- V2Pd9Bi in P4/mmm, neutral Pd vacancy (site 4 of 4), 24 atoms per supercell: DFT-r2SCAN (remark: doubtful) average DOS within approximately ±0.4 eV of the Fermi level 0.782 states/eV per atom, degree of spin polarisation around E_F 51.19 %, total magnetic moment per cell 7.259 μ_B
- Ba2UNiO6 in Fm-3m: DFT-PBEsol volume per atom 14.0 Å³ per atom
- ordered W0.4Mo0.6S0.4Se1.6, ultrathin sheet: DFT (LDA) IP 5.58 eV
- Au2In2Bi in Cmc2_1: r²SCAN+SOC average DOS within approximately ±0.2 eV of the Fermi level 0.347 states/eV per atom
- ordered Mg0.25Zn0.75Se0.375S0.125Te0.5 in Fmm2: DFT-r2SCAN volume per atom 26.1 Å³ per atom
- BiSBr in P21/m, sheet, 1 layer: rVV10 hole effective mass m_h* harmonically averaged over directions 1.056 m₀
- Pt8Al in I4/mmm: MEAM (force field) softest optical mode frequency at q = 0 (negative if unstable) 102.2 cm⁻¹
- Sb2AsS2 in C2/m, Cr on the Sb site (3-fold site), sublattice concentration 1/12: rVV10 (remark: doubtful: the average over energy may be far from the value at the Fermi level itself, and can even change the other way) average DOS within approximately ±0.4 eV of the Fermi level 0.082 states/eV per atom, degree of spin polarisation around E_F 24.07 %
- Ti2In5 in P4/mbm: MS-PBEl average DOS within approximately ±0.4 eV of the Fermi level 0.633 states/eV per atom
- Fe5Co4 in I4/mmm, (110) surface, 17.8 Å film: DFT-r2SCAN surface energy 2.61 J m-2
- RuCu4Al5 in Cm: DFT-r2SCAN cell length a 12.15 Å, b lattice parameter 4.075 Å, lattice constant c 6.715 Å
- Ca2Pt4ZnSn3 in P-4m2, neutral interstitial Pt, 30 atoms per supercell: BEEF-vdW average DOS within approximately ±0.4 eV of the Fermi level 0.474 states/eV per atom
- Ga4Al3P4As3 in Imm2, neutral P vacancy (site 1 of 4), 28 atoms per supercell: DFT-HSE06 calculated largest spacing between adjacent energy levels near the Fermi level 0.928 eV, calculated energy separation between the highest filled and lowest empty states 0.000 eV
- β-mercuric sulfide, Ni on the Hg site, sublattice concentration 1/16: r²SCAN+rVV10 (remark: doubtful: the run may have ended in a false, metastable or unconverged electronic or spin state) total magnetic moment per cell 2.074 μ_B
- Mo3Pt2Cu3 in P-4m2, Ir on the Pt site (next to 8 Cu and 4 Mo), sublattice concentration 1/8: r²SCAN+SOC (remark: doubtful: it includes the strain energy of another functional's geometry) ΔE_sub 0.41 eV
- Ta2Nb4CN5 in C2/m: PET-OMAD-S (machine-learned potential) volume per atom 10.5 Å³ per atom
- Ba2CuP2O8 in C2/m: vdW-DF-cx (remark: not the ground state) net spin moment 0.00 μB/atom
- Co2Pt, (110) film, about 7 Å thick ({100} on the underlying cubic axes), with Rh for the outermost Co: PBEsol+SOC vacuum work function 5.32 eV
- Ru2Ir3Zn in P4/mmm, (110) surface, 5.7 Å film: DFT (LDA) vacuum work function 4.94 eV
- ordered Sr0.5Ca1.5Zn in P4mm, neutral Ca vacancy (13-fold site), 24-atom cell, μ_i = μ_i(pure element): DFT-r2SCAN ΔE_f 1.59 eV
- Ba2CaB2S6 in C2/m, P on the S site (site 1 of 2), sublattice concentration 1/18: DFT-PBEsol ΔE_sub 2.58 eV
- AgAuTe(001) surface in C2/m, slab thickness = 11.1 Å: DFT-HSE06 vacuum work function 5.28 eV
- HfGeS(100) surface in P4/nmm, slab thickness = 9.0 Å: SCAN+rVV10 calculated band gap 0.00 eV
- SnTeS4 in C2/m, ultrathin sheet, 5 ML: HSE12 (remark: doubtful: the cell may not be fully relaxed) calculated direct gap E_g,dir 1.668 eV
- TaMoS4 in R3m, Fe on the Ta site, sublattice concentration 1/4: DFT-r2SCAN (remark: doubtful: it includes the strain energy of another functional's geometry) ΔE_sub 2.29 eV
- Pb4Sn3Te7 in P-1, neutral Sn vacancy (site 1 of 2), 28 atoms per supercell: DFT-HSE06 calculated largest spacing between adjacent energy levels near the Fermi level 0.723 eV, calculated energy separation between the highest filled and lowest empty states 0.000 eV
- magnesium germanium diphosphide in P-4m2, neutral Mg vacancy, 32-atom cell, μ_i = μ_i(pure element): PET-OMAD-S+D3(BJ) (machine-learned potential) ΔE_f 1.97 eV
- V4ZnGeC2 in P-6m2, S on the C site, sublattice concentration 1/8: rVV10 (remark: doubtful: it includes the strain energy of another functional's geometry) ΔE_sub 1.06 eV
- VCo2NiSi5 in P3m1, In substituting for Si (site 1 of 5), 1 in 20: DFT-PBEsol ΔE_sub 1.76 eV
- Ca3AuIn3Ge2 in P-62m, (10-10) surface, 6.3 Å film: r²SCAN+SOC average DOS within approximately ±0.2 eV of the Fermi level 0.760 states/eV per atom
- ScTiNi2 in P4/mmm: DFT-r2SCAN cell length a 3.025 Å, lattice constant c 6.370 Å
- La3Al2Sn2 in Immm, (010) surface, 11.4 Å film: DFT-PBEsol surface energy 1.18 J m-2